Computed values

trigonal Ba8Pt8MoTe7O48 in P312 (gap: G0W0) was studied in G0W0 from r2SCAN (remark: may be a smaller cell's indirect gap), where its calculated least direct gap by G0W0, before the exciton equals 3.59 eV.
Within G0W0 from r2SCAN, rhombohedral La(HCO2)3 in R3m (gap: G0W0) is found to have a calculated least direct gap by G0W0, before the exciton of 8.13 eV.